First-principles data

LiNbMoO6 (#146); r2SCANh; calculated lowest direct bandgap: 4.54 eV; bandgap calculated with spin–orbit coupling (SOC): 4.51 eV; crystal density: 4.32 g/cm3; energy relative to competing phases: 91 meV/atom
LaGaN2 (#33); r2SCAN; V/N: 15.7 Å3/atom
MnTi2O5 (#15); r2SCAN; max. atomic moment: 4.07 Bohr magnetons; Js: 0.00 T; ferromagnetic stabilization energy relative to the lowest competing magnetic order: -22 meV per magnetic atom
Ba2PdF6 (#64); HSE06; calculated E_gap: 4.12 eV
InGe2SbTe6 (R3), temperature: 600, bands: hse06, carriers: holes, doping: 19; phonons at Γ and the response to a field (r2SCAN+rVV10); εs (AMSET input): 26.4; effective energy of the polar optical phonons: 15 meV
CaSn2N2 (#166); r2SCAN; enthalpy of formation: -0.40 eV atom⁻¹
SmPd5Ag4 (#65); r2SCAN (remark: 4f moments left out); magnetic moment: 0.00 Bohr magnetons per atom
K2LaC6S2 (#164), spin-orbit: if heavy; phonons alone in r2SCAN, at 300 K; phonon-limited electrical resistivity at 300 K (r2SCAN, including any spin-orbit correction): 11.44 uOhm cm; electron mean free path λ at 300 K (r2SCAN, with any SOC correction): 34.7 nm